Calculated properties

With G0W0@r2SCAN, we obtain for CaRhCu [Pnma] (start: r²SCAN) a hot-electron lifetime at 2 eV (G0W0) of 5.3 fs, a G0W0 electron inelastic scattering length at 2 eV of 2.2 nm, a G0W0 hole lifetime at 2 eV of 1.7 fs, a G0W0 hole inelastic mean free path at 2 eV of 0.2 nm and a G0W0 electron inelastic scattering length at 5 eV of 0.59 nm.
Calculations on double perovskite Ba2ScNbO6 [Fm-3m] with r²SCAN yield a ΔHf of -3.4 eV/atom.
Calculations on Ni₂V₄O₉ [Cc] with HSE yield a ΔHf of -2.3 eV/atom.
With r2SCAN, for the best-conducting or the mean polarisation, we obtain for CaIrO₃ [Pnma] an energy ħω_pl of the lowest plasma resonance (highest-conductivity or mean polarisation) of 1.33 eV.
With AMSET without the carriers' screening of phonons (r2SCAN's bands fitted to HSE06's, with spin-orbit coupling), we obtain for PbSb₂Te₄ [R3̄m] (temperature: 600, bands: hse06, carriers: electrons, doping: 19) a relative contribution of polar optical phonons to electron scattering in the pure crystal at 600 K of 93 %, an electron POP scattering rate at 600 K (undoped crystal) of 51.0 per ps, a σ (AMSET, ne = 10¹⁹ cm⁻³, T = 600 K) of 302 S/cm and an AMSET-predicted Seebeck coefficient α at 600 K for 10¹⁹ cm⁻³ electron doping of -168 μV/K.
With anisotropic Eliashberg theory in r2SCAN, we obtain for ScNi3B2 [Imma] a Tc (anisotropic Eliashberg, r2SCAN) of 0.0 K.
Calculations on LaPd₂Al₃ [P6/mmm] with r²SCAN yield a calculated density of 6.44 g/cm^3, an energy above the convex hull of competing phases of -41 meV/atom, an atomization energy per atom of 4.70 eV/atom and an electronic DOS g(EF) of 0.42 per eV per atom.
With HSE, we obtain for Rb₃DyNb₂O₈ [P3̄m1] (remark: 4f levels left out) a calculated smallest direct band-gap energy Eg,dir of 6.03 eV.
Calculations on Ca₃MoO₆ [R3̄] with r²SCAN yield an electronic dielectric permittivity εel (r2SCAN meta-GGA) of 4.00.
Calculations on HfPd [Cmcm] with r²SCAN yield an imaginary part of the interband dielectric function averaged over 800–2500 nm of 43.5, an average 700–1350 nm optical absorption per particle volume for a small spherical nanoparticle in water of 4.7 μm² per μm³ and an average 400–700 nm optical absorption per particle volume for a small spherical nanoparticle in water of 19.2 μm² per μm³.
With r²SCAN, we obtain for Sc2Pt3Al5 [Cmc21] a r2SCAN superconducting coherence length in the clean limit of 1152 nm, a r2SCAN London penetration depth λL in the clean limit of 65 nm, a product λ⟨ω²⟩ of EPC constant and mean square phonon frequency of 177 meV² and an α²F-weighted log-average phonon energy from r2SCAN of 13.4 meV.
Calculations on CdGaSbTe [R3m] with r2SCAN+rVV10 yield a calculated density of 5.70 g/cm^3, an energy above the convex hull of competing phases of 42 meV/atom and an atomization energy per atom of 2.72 eV/atom.
With r²SCAN, we obtain for the RbGeB₃O₇(010) surface [Pna2₁] a surface energy γ of 0.5 J/m².
Calculations on NbFe₆Ge₆ [P6/mmm] with r²SCAN yield a calculated density of 8.11 g/cm^3, an energy above the convex hull of competing phases of 11 meV/atom, an atomization energy per atom of 4.55 eV/atom and an electronic DOS g(EF) of 0.49 per eV per atom.
With Boltzmann equation in r2SCAN, we obtain for CdPo [F-43m] (remark: without scattering by electrons) an anisotropy factor κ_lat(max)/κ_lat(min) at room temperature from the BTE with the r2SCAN meta-GGA of 1.00, a lattice thermal conductivity along the least conductive direction at room temperature (BTE, r2SCAN) of 3.71 W/(m·K) and an average κL (r2SCAN, 300 K) of 3.71 W/(m·K).
Calculations on ZnInAsTe [R3m] with HSE06+D3 yield a calculated E_gap of 1.1 eV.
Calculations on LiCaSn [P6̄m2] with r²SCAN yield a mean atomic volume of 25 A^3/atom.
With HSE, we obtain for titanite-type CaAlTaO₅ a ΔHf of -3.2 eV/atom.
Calculations on the ilmenite CoTiO₃(0001) surface with r²SCAN yield a surface energy γ of 0.9 J/m².
Calculations on Li₂MgF₄ [Pbam] with HSE yield a calculated E_gap of 10.2 eV.
With r²SCAN, we obtain for Ho₄PS₃ [I4/mmm] a mean atomic volume of 21 A^3/atom.
Calculations on Lu₂ZrO₅ [Cmcm] with Boltzmann equation in r2SCAN yield a coherence fraction κC/(κP + κC) at room temperature from r2SCAN BTE calculations of 2.36 %, an anisotropy factor κ_lat(max)/κ_lat(min) at room temperature from the BTE with the r2SCAN meta-GGA of 1.60, a lattice thermal conductivity along the least conductive direction at room temperature (BTE, r2SCAN) of 8.69 W/(m·K), a mean relative spectral width of the phonon modes at room temperature from Boltzmann transport theory at the r²SCAN level of 1.69 % and an average κL (r2SCAN, 300 K) of 11.8 W/(m·K).
With r²SCAN, we obtain for Mg6TlIn3 [P21/m] a calculated E_gap of 0.0 eV.
With r²SCAN, we obtain for Y₂O₂Se [P3̄m1] a mean atomic volume of 17 A^3/atom.